Task: estimate the LDA result for FeGeSi (Ima2) (collinear AFM, moments changing sign from one (001) plane to the next).
Answer: magnetic moment 0.00 μB/atom

Task: estimate the r2SCAN result for Rb₂LiVO₄ (rubidium lithium vanadium oxide) (Cmc2₁).
Answer: magnetic moment 0.00 μB/atom

Task: estimate the LDA result for Zr2Fe3Ge (P63/mmc) (-1.2% biaxial strain in the (0001) plane).
Answer: magnetic moment 0.59 μB/atom

Task: estimate the PBE result for the Fe-Pt-Pd compound Fe₂Pt₃Pd₃ (P4mm) (keeping the Fe₂Pt₃Ni₃ lattice).
Answer: magnetic moment 1.01 μB/atom

Task: estimate the PBE+U result for Cs₂KMnF₇ (cesium potassium manganese fluoride) (P4/mbm).
Answer: magnetic moment 0.27 μB/atom

Task: estimate the PBE+D3(BJ) result for CrVS₄ (chromium vanadium sulfide) (P6̄m2).
Answer: magnetic moment 0.11 μB/atom

Task: estimate the PBEsol result for the Fe-Co-Ni compound Fe₂CoNi (I4̄m2) (-2.4% [110] uniaxial strain).
Answer: magnetic moment 1.80 μB/atom

Q: What does WC give for the Mn-Fe-Ni compound MnFeNi₆ (P4/mmm)?
A: The magnetic moment is 1.22 μB/atom.